Crystal & System & Theory & Mean Born effective charge of Er [e] & Mean Born effective charge of Hf [e] & Mean Born effective charge of Zr [e] & Mean Born effective charge of O [e] \\
\hline
monoclinic (P21/c) Hf0.5Zr0.5O2 with Er on 6.25% of the cation sites and compensating vacancies on 1.56% of the O sites & clamped to the polar phase's (001) plane at -2% biaxial strain, in its own lowest orientation, one quasi-random Hf15Zr15Er2O63 cell & r2SCAN+rVV10 & 3.88 & 5.15 & 5.24 & -2.60 \\